DFT results

MnCoB2 (Pmc21) was studied in PBEsol, where its mean atomic volume equals 7.8 A^3/atom.
Within PET-OMat-S (machine-learned potential), tetragonal Au$_{12}$CrMo$_2$ (I4/m, #87) is found to have a mean atomic volume of 17.3 A^3/atom.
trigonal Cu$_2$Pt$_7$ (P$\bar{3}$1m, #162) was studied in PBEsol, where its mean atomic volume equals 14.3 A^3/atom.
tetragonal CoFeMnNi (I$\bar{4}$m2, #119) was studied in PBEsol, where its mean atomic volume equals 10.4 A^3/atom.